Calculated properties

r2SCAN molecular dynamics gives one impact of a neutral 5 eV H atom on amorphous SiO2 with 4.1 Si-CH3 per nm² (incident along the normal, aimed at a point 0.1 Å from the highest Si atom, on a line that passes 1.28 Å from H 1.7 Å above the top and 1.40 Å from C 0.8 Å above the top, slab at 0 K, depths below the host's highest atom, negative above it) (remark: one trajectory, not a mean; a learned potential made the glass) a depth z of the projectile 0.3 fs into the simulation of -4.23 Å, a depth z of the projectile 2.3 fs into the simulation of -3.60 Å, a depth z of the projectile 4.4 fs into the simulation of -2.98 Å, a depth z of the projectile 6.4 fs into the simulation of -2.35 Å, a depth z of the projectile 8.5 fs into the simulation of -1.74 Å and a depth z of the projectile 10.7 fs into the simulation of -1.14 Å. r2SCAN molecular dynamics predicts that one impact of a neutral 25 eV Ar atom on bare silicon (100) with p(2×2) dimer buckling (off-normal angle 55°, line of incidence missing the top Si by 0.80 Å and Si at 1.4 Å below the top by 1.31 Å, substrate at 0 K, z measured downward from the highest host atom, z < 0 above) (remark: one trajectory, not a mean) has a depth z of the projectile 1.2 fs into the simulation of -2.63 Å, a depth z of the projectile 7.1 fs into the simulation of -2.25 Å, a depth z of the projectile 13.1 fs into the simulation of -1.88 Å, a depth z of the projectile 19.2 fs into the simulation of -1.52 Å, a depth z of the projectile 26 fs into the simulation of -1.19 Å and a depth z of the projectile 34.2 fs into the simulation of -1.04 Å.